When AuBO2 (Fmmm) is calculated with HSE06 hybrid DFT, the atomic volume is 14.4 A^3/atom.

We ran MACE-MPA-0 (machine-learned potential) on AuCuO4Pb2 (P4/mmm) and found that its wavenumber of the lowest-lying optical phonon at the Brillouin zone centre (negative if imaginary) is -116.2 cm-1.